DFT results

[PBE+D3(BJ)] InAlSb2 in I-42d, neutral Al-on-Sb antisite, 32-atom cell, from the pure elements (remark: doubtful): formation energy E_f = 1.89 eV
[r2SCAN+rVV10] ordered W0.5Mo0.5Se1.75Te0.25 in P3m1, bismuth incorporated on the molybdenum sublattice (next to 6 Se), 1/6 substitution (remark: doubtful): net μ_spin per cell = 0.375 Bohr magnetons, largest atomic spin magnetic moment = 0.184 Bohr magnetons